[DFT-PBEsol] Cd2ZnTe3 (P3m1), -3.6% biaxial strain in the (0001) plane: strain energy = 21.53 meV/atom, average in-plane stress (tensile positive) = -2.977 GPa
[DFT (LDA)] trigonal Sn2GeSe6 (P-31m), under biaxial strain of +2.4% in the (0001) plane: strain energy = 8.139 meV/atom, average in-plane stress (tensile positive) = 1.840 GPa
[DFT-PBEsol] orthorhombic SnSi2O6 (C222), under uniaxial strain of +3% in the [010] direction, other dimensions fixed: strain energy = 4.106 meV/atom, axial stress under uniaxial loading (tensile positive) = 2.936 GPa
[DFT-PBEsol] tetragonal sodium lanthanum titanate (I-42m), under uniaxial strain of -2.25% in the [001] direction: strain energy = 5.618 meV/atom, axial stress under uniaxial loading (tensile positive) = -7.050 GPa
[PET-MAD-S 1.6 (machine-learned potential)] La2PdCuSb4 (P-4m2), +4.5% shear strain between [110] and [001]: strain energy = 3.270 meV/atom, shear stress τ = 0.991 GPa
[MACE-MPA-0 (machine-learned potential)] tetragonal zirconium dioxide, under uniaxial strain of +2.4% in the [001] direction, other dimensions fixed: strain energy = 5.204 meV/atom, axial stress under uniaxial loading (tensile positive) = 5.545 GPa
[DFT-PBEsol] CuPt-ordered InAs0.5Sb0.5, under biaxial strain of +0.8% in the (11-20) plane: strain energy = 1.108 meV/atom, average in-plane stress (tensile positive) = 0.715 GPa
[SevenNet-l3i5 (machine-learned potential)] monoclinic Ba4SbNbS8 (C2/m), under uniaxial strain of +2.4% in the [010] direction, other dimensions fixed: strain energy = 3.074 meV/atom, axial stress under uniaxial loading (tensile positive) = 1.379 GPa